Simulation summary

- Mn impurity at the hcp Ru (10-12)[1-210] symmetric tilt GB, boundary loaded with 1.46 solute atoms per nm²: r²SCAN (remark: this method missed its lab check) minimum segregation energy over all sites, relative to the most stable bulk Ru site (negative if bound) -0.38 eV